Simulation summary

Formula; Symmetry; Method; Remark; Result
MgMnWO6; P42nm; r²SCAN+U; -; "in-plane (ab) hole effective mass 1.7 mₑ; c-axis hole mass m_h,c 2.2 mₑ"
Sc3Ru3As2P; P-62m; r2SCAN; metallic, and in good metals electrons carry most of the heat; "Pugh's ratio B/G 1.73; speed of sound (longitudinal) 6.44 km s⁻¹; transverse acoustic velocity 3.68 km s⁻¹; average speed of sound 4.09 km s⁻¹; characteristic Debye temperature Θ 486 K; minimum phonon thermal conductivity 1.2 W m⁻¹ K⁻¹"
Ca2MgRhO6; P21/c; r2SCAN; -; "abs(C_Q) for Mg 1.60 MHz; highest Mg NQR frequency 0.461 MHz; electric field gradient (EFG) V_zz at rhodium nuclei -0.90 ×10²¹ V/m²; η_Q(Rh) 0.24"
TaNb6Al; Cmmm; r2SCAN; -; "Ta–Nb nearest-neighbor distance 2.80 Å; Nb–Nb nearest-neighbor distance 2.84 Å; Nb–Al nearest-neighbor distance 2.85 Å"
CsRb2V3F12; P-1; r²SCAN+U; -; "V–F nearest-neighbor distance 1.87 Å; Rb–F nearest-neighbor distance 2.71 Å; Cs–F nearest-neighbor distance 2.83 Å"
Rb5Nb3OF18; I4cm; r2SCAN; -; "formation energy relative to the convex hull 0.0 meV atom⁻¹; cohesive energy E_c 4.91 eV/atom; crystallographic density D_x 3.80 g cm⁻³"
W4Mn; I4/m; r2SCAN; -; bulk modulus 251 GPa
IrPd4Al5; P4/mmm; r2SCAN; -; "PDOS(E_F) of iridium 5d orbitals per eV per atom of Ir 0.25; PDOS(E_F) of palladium 4d orbitals per eV per atom of Pd 0.19; PDOS(E_F) of aluminum 3p orbitals per eV per atom of Al 0.24"
Au5Zn; C2/m; r2SCAN; -; "absorption cross section per particle volume (C_abs/V) for a small sphere immersed in water, 400 to 700 nm 30 μm²/μm³; absorption cross section per particle volume (C_abs/V) for a small sphere immersed in water, 700 to 1350 nm 1.2 μm²/μm³"
ZnAlVO4; Imma; r²SCAN+U; -; valence-band separation E_v1 − E_v2 within the VBM spin channel 0.03 eV
PtInGa2; Cmcm; r2SCAN; -; "⟨V_Bader⟩(Pt) 22.6 Å^3; ⟨V_Bader⟩(In) 18.1 Å^3; ⟨V_Bader⟩(Ga) 15.8 Å^3"
K3BiNp2Se6; C2/m; r²SCAN+rVV10; -; effective mass of electrons 4.10 mₑ
Ta7S12; C2/m; r²SCAN+rVV10; -; enthalpy of formation -1.24 eV/atom
Rb2Y2HfS6; C2/m; r²SCAN+rVV10; -; "electron mass parallel to the b-axis 0.40 mₑ; m_e* (20° from a*) 0.85 mₑ; electron effective mass along a direction 20° from [001] 1.7 mₑ"
TaCrB2; Amm2; r2SCAN; -; "B–B nearest-neighbor distance 1.80 Å; Cr–B nearest-neighbor distance 2.26 Å; Ta–B nearest-neighbor distance 2.32 Å"
Sc3Mg2Ga4; C2/m; r2SCAN; -; bulk modulus 72 GPa